Computed values

Pt₇Ti (I4/mmm, #139), -0.5% equibiaxial strain in (001)
functional: PET-OMat-S (machine-learned potential)
elastic strain energy: 0.556 meV/atom
average in-plane normal stress (+ tensile, − compressive): -1.170 GPa

CsGeTaS5 (P-1), +1.2% biaxial strain in the (001) plane
functional: DFT (PBEsol)
elastic strain energy: 0.566 meV/atom
average in-plane normal stress (+ tensile, − compressive): 0.399 GPa